{"compound": "PdAu5Zn2", "space_group": "Pbam", "method": "r²SCAN", "mean imaginary dielectric constant ε₂ due to interband transitions at wavelengths of 800 to 2500 nm": 49}
{"compound": "YNiGe2", "space_group": "Immm, No. 71", "method": "r²SCAN", "σ_abs/V for a small spherical nanoparticle in water at λ = 400–700 nm [μm²/μm³]": 14, "σ_abs/V for a small spherical nanoparticle in water at λ = 700–1350 nm [μm²/μm³]": 5.7}
{"compound": "ScCoIr2Ga4", "space_group": "R-3m, No. 166", "method": "r²SCAN", "magnetization M [μB per atom]": 0.00}
{"compound": "AcGeIrO6", "space_group": "P-31c, No. 163", "method": "r²SCAN", "electron occupation of the 4p subshell per germanium atom": 0.9, "occupied Ge 4p band centre relative to the VBM [eV]": -5.73, "electron occupation of the 5d subshell per iridium atom": 6.3, "occupied Ir 5d band centre relative to the VBM [eV]": -4.39, "electron occupation of the 2p subshell per oxygen atom": 4.8, "occupied O 2p band centre relative to the VBM [eV]": -3.89}
{"compound": "CaPdCuSi2", "space_group": "I-4m2, No. 119", "method": "r²SCAN", "reflectance (λ = 450 nm) [%]": 36, "reflectance (λ = 550 nm) [%]": 48, "reflectance (λ = 633 nm) [%]": 62, "reflectance (λ = 650 nm) [%]": 62}
{"compound": "Na3PaS4", "space_group": "Cmmm", "method": "HSE06", "calculated energy gap [eV]": 2.79}
{"compound": "Zr3NbN3", "space_group": "Cmcm, No. 63", "method": "r²SCAN", "real part of the dielectric function at 633 nm": 0.32, "imaginary part of the dielectric constant at a wavelength of 633 nm": 17}
{"compound": "SnV2(P2O7)2", "space_group": "P1, No. 1", "method": "r2SCAN+U", "valence band edge splitting ΔEv between spin channels [eV]": 1.45, "opposite-spin CBM relative to the overall CBM [eV]": 0.96}
{"compound": "RhIrSn4", "space_group": "P4/mmm, No. 123", "method": "r²SCAN", "calculated band gap with SOC [eV]": 0.00}
{"compound": "SnSO4", "space_group": "P-1, No. 2", "method": "r2SCAN+rVV10", "Pugh's ductility index (B/G)": 1.98, "P-wave velocity VP [km/s]": 3.36, "vt [km/s]": 1.84, "Debye sound velocity vD [km/s]": 2.06, "θ_Debye [K]": 254, "minimum lattice thermal conductivity [W/m·K]": 0.67}
{"compound": "Ta4Nb3Rh", "space_group": "P4/mmm, No. 123", "method": "r²SCAN", "σ_abs/V for a small spherical nanoparticle in water at λ = 400–700 nm [μm²/μm³]": 16, "σ_abs/V for a small spherical nanoparticle in water at λ = 700–1350 nm [μm²/μm³]": 3.1}
{"compound": "C15H16ClNO2S", "space_group": "P-1, No. 2", "method": "r2SCAN+rVV10", "nearest-neighbour bond length d(H–N) [angstrom]": 1.02, "nearest-neighbour bond length d(C–H) [angstrom]": 1.08, "closest C–C contact distance [angstrom]": 1.39, "nearest-neighbour bond length d(O–S) [angstrom]": 1.43, "nearest-neighbour bond length d(C–Cl) [angstrom]": 1.73}
{"compound": "SrCu2Zn2", "space_group": "C2/c, No. 15", "method": "r²SCAN", "nearest-neighbour bond length d(Cu–Zn) [angstrom]": 2.41, "nearest-neighbour bond length d(Sr–Cu) [angstrom]": 3.11}
{"compound": "Sr4Pt3Zn", "space_group": "Pmm2", "method": "r²SCAN", "ωp [eV]": 3.27, "vF,rms [×10⁵ m/s]": 5.10, "figure of merit ρ0λ [×10⁻¹⁶ Ω m²]": 26.9, "minimum plasma frequency [eV]": 1.93, "largest principal plasma frequency [eV]": 4.25, "product of resistivity and electron mean free path along the most favourable axis [×10⁻¹⁶ Ω m²]": 16.6}
{"compound": "CaBi2HfO6", "space_group": "R3, No. 146", "method": "r²SCAN", "distance to the convex hull [meV/atom]": 54, "E_coh per atom [eV atom⁻¹]": 5.42, "density ρ [g cm⁻³]": 8.12, "ΔEf with SOC [eV atom⁻¹]": -2.321}
{"compound": "NaInSiF6", "space_group": "P312", "method": "r²SCAN", "conduction-band density-of-states effective mass [mₑ]": 2.1, "Nc at 300 K [cm^-3]": 7.6e+19, "splitting between the lowest and second-lowest conduction bands [eV]": 1.04, "effective mass of holes [mₑ]": 2.0, "mdh* [mₑ]": 2.9, "VB effective density of states at 300 K [cm^-3]": 1.2e+20}
{"compound": "Sr2RhTiO6", "space_group": "C2/m, No. 12", "method": "r²SCAN", "Sr 4d partial density of states at the Fermi level per eV per Sr atom": 0.038, "Rh 4d partial density of states at the Fermi level per eV per Rh atom": 1.49, "Ti 3d partial density of states at the Fermi level per eV per Ti atom": 0.030, "O 2p partial density of states at the Fermi level per eV per O atom": 0.22}
{"compound": "URuH5", "space_group": "Immm, No. 71", "method": "r²SCAN", "σ_abs/V for a small spherical nanoparticle in water at λ = 400–700 nm [μm²/μm³]": 12, "σ_abs/V for a small spherical nanoparticle in water at λ = 700–1350 nm [μm²/μm³]": 5.5}
{"compound": "Na2BiPuO6", "space_group": "R3, No. 146", "method": "HSE06", "calculated lowest direct bandgap [eV]": 1.82}
{"compound": "Mn3TiO8", "space_group": "P63mc", "method": "r2SCAN+U", "principal component of the electric field gradient at the manganese site [×10²¹ V/m²]": -1.74, "EFG asymmetry parameter η at the Mn site": 0.98, "unsigned quadrupole coupling constant (QCC) of Mn [MHz]": 13.9, "highest NQR transition frequency for Mn [MHz]": 3.68, "principal component of the electric field gradient at the titanium site [×10²¹ V/m²]": -1.76, "EFG asymmetry parameter η at the Ti site": 0.00}
{"compound": "Sr2Ag2Ge", "space_group": "C2/m", "method": "r²SCAN", "ρ × λ (worst axis) [×10⁻¹⁶ Ω m²]": 115}
{"compound": "Cs2ZnNp2S6", "space_group": "C2/m", "method": "r2SCAN+rVV10 shifted to the HSE06 gap", "calculated absorption onset energy minus bandgap [eV]": 0.01, "direct absorption edge (α = 10 μm⁻¹) [eV]": 3.34, "α at 589 nm (direct transitions only) [per μm]": 0.00, "limiting efficiency of a 0.5-micrometre-thick solar cell based on the direct absorption spectrum [%]": 12.8}
{"compound": "Li2Mg3Pt2Ga", "space_group": "P-4m2, No. 115", "method": "r²SCAN", "calculated band gap with SOC [eV]": 0.00}
{"compound": "Cu6AuSi", "space_group": "P-6m2", "method": "r²SCAN", "principal component of the electric field gradient at the silicon site [×10²¹ V/m²]": -0.60, "EFG asymmetry parameter η at the Si site": 0.00}
{"compound": "Y3Zn2Al7", "space_group": "R-3m", "method": "r²SCAN", "electron occupation of the 4d subshell per yttrium atom": 2.3, "EF-referenced center of mass of the occupied Y 4d partial DOS [eV]": -2.15, "electron occupation of the 3d subshell per zinc atom": 9.9, "EF-referenced center of mass of the occupied Zn 3d partial DOS [eV]": -8.26, "electron occupation of the 3p subshell per aluminum atom": 2.4, "EF-referenced center of mass of the occupied Al 3p partial DOS [eV]": -3.69}
{"compound": "KNbI3Cl3", "space_group": "R3m", "method": "r2SCAN+rVV10 shifted to the HSE06 gap", "long-wavelength limit of the optical refractive index n∞": 2.34, "optical permittivity ε_opt": 5.46, "refractive index at 589 nm": 1.93, "long-wavelength refractive-index anisotropy": 0.187, "Δn at 589 nm": 1.254, "direct absorption edge (α = 1 μm⁻¹) [eV]": 1.45}
{"compound": "ScZn3", "space_group": "Fm-3m", "method": "r²SCAN", "electron occupation of the 3d subshell per scandium atom": 2.6, "EF-referenced center of mass of the occupied Sc 3d partial DOS [eV]": -2.23, "electron occupation of the 3d subshell per zinc atom": 10, "EF-referenced center of mass of the occupied Zn 3d partial DOS [eV]": -7.86}
{"compound": "C16H15BrCl3NO2", "space_group": "P-1, No. 2", "method": "r2SCAN+rVV10 shifted to the HSE06 gap", "long-wavelength limit of the optical refractive index n∞": 1.78, "optical permittivity ε_opt": 3.15, "refractive index at 589 nm": 1.82, "long-wavelength refractive-index anisotropy": 0.228, "Δn at 589 nm": 0.263, "V-number": 19}
{"compound": "Ti3Mn3Ge2Si", "space_group": "P-62m, No. 189", "method": "r²SCAN", "ΔEf [eV atom⁻¹]": -0.63}
{"compound": "CaRhSn5", "space_group": "P4/mmm, No. 123", "method": "r²SCAN", "imaginary part of the dielectric constant due to interband transitions at 0.5 eV": 72, "imaginary part of the dielectric constant due to interband transitions at 0.75 eV": 73, "imaginary part of the dielectric constant due to interband transitions at 1 eV": 56, "imaginary part of the dielectric constant due to interband transitions at 1.25 eV": 42, "imaginary part of the dielectric constant due to interband transitions at 1.5 eV": 36, "imaginary part of the dielectric constant due to interband transitions at 2 eV": 26}
{"compound": "Fr2MoOF5", "space_group": "I4mm, No. 107", "method": "HSE06", "calculated energy gap [eV]": 3.31}
{"compound": "Y4Mg3Pt2", "space_group": "P2/m", "method": "r²SCAN", "mean atomic volume [Å^3/atom]": 25.3}